First-principles data

Calculations on tetragonal sodium osmium phosphide NaOs2P2 (space group #139) with r²SCAN yield a volume per atom of 15.6 Å³ per atom.